the gas-phase dissociation GeH2(vinyl) → GeH(vinyl) + H was studied in ωB97M-V//ωB97X-D3(BJ) (remark: not checked against measurements), where its bond dissociation energy D_0 equals 2.24 eV. Within RPBE//rev-vdW-DF2, Al(C2H5)3 adsorbed on the Cl-precovered (6.4 nm⁻²), Al/Ni-terminated NiAl(110) surface (0.94 nm² cell) (remark: the same calculation in rev-vdW-DF2 missed its lab check on clean surfaces; the layer rearranges into a higher form than its reference, and a lower one may exist; it may split as it lands; the search may have missed a lower arrangement of the layer) is found to have an adsorption energy, with more negative values meaning stronger binding of 0.59 eV. Pca2₁ ZrO2 with 6.25% Ce on the cation sites (clamped to the polar phase's (001) plane at -2% biaxial strain, in its own lowest orientation, one quasi-random Zr30Ce2O64 cell) was studied in r2SCAN+rVV10 (remark: not checked against measurements), where its minimum pseudocubic lattice parameter equals 4.986 Å, its middle pseudocubic lattice parameter equals 5.183 Å and its longest pseudocubic axis equals 5.309 Å. A free-standing 1.78 nm thick (11-20) film of Os in P63/mmc (13 atomic layers, 300 K, current along [0001]) was studied in PBEsol on rescaled r2SCAN geometries (remark: not checked against measurements; the relaxation wasn't fully converged; functionals differ widely on its moments), where its G_ball/W (ΔE_F = -0.2 eV) equals 21.4 G₀/nm, its G_ball/W (ΔE_F = -0.1 eV) equals 22.5 G₀/nm, its G_ball/W (ΔE_F = +0.1 eV) equals 23.3 G₀/nm and its G_ball/W (ΔE_F = +0.2 eV) equals 22.1 G₀/nm. Ti replacing In in ZnInGaO4 in R3m, #160 (ordered model, charge +1, no free-carrier scattering, 1e20 defects/cm³, averaged over directions) was studied in r2SCAN + T-matrix and Boltzmann transport (remark: this method missed its lab check on dopants that give free carriers; the defect's scattering is probably a little low; the change in the bonds probably reaches beyond the atoms calculated; the real, disordered material conducts heat much less well), where its κ_lat at 300 K with the defect modeled as a pure force-constant perturbation equals 22.6 W m-1 K-1. Within RPBE + defect scattering theory, a substitutional Y dopant in Cu in Fm-3m, #225 is found to have a dρ_0/dc (c → 0) of 7.89 μΩ cm per at.%. Within one-shot HSE06 on r2SCAN+rVV10 orbitals and geometries, a free-standing HfO2 slab (parent phase: polar orthorhombic Pca21, orientation: (101), cation layers: 8) (polar axis c, with 2 × (O replaced by 2 F) on each face per 36 Å² cell) (remark: this method missed its lab check; it may have no barrier to the lower form; only metastable; the k-mesh can miss a band edge) is found to have a bulk-referenced ionization potential of the positively polarized surface of 9.13 eV and an ionization energy (IE) from the bulk VBM at the face with negative polarization charge of 10.77 eV. N replacing O complexed with N replacing O in alpha-Al2O3 in R-3c, #167 (charge +2, spin 1, about C1 symmetry, nucleus: Al with 5 O at 1.79 to 1.98 Å and 1 N at 2.25 Å, 2.25 Å from the atom with the most spin) was studied in DFT-HSE06, where its ²⁷Al nuclear quadrupole coupling constant (NQCC) equals 4.40 MHz, its quadrupole asymmetry parameter equals 0.29, its spin density integrated over the atom's Voronoi cell equals 0.027 electrons, its spin-up minus spin-down s occupation in the atom's PAW sphere equals 0.002 electrons, its local p-channel spin population (PAW-sphere projection) equals 0.007 electrons and its integrated d spin density inside the atomic PAW sphere equals 0.006 electrons.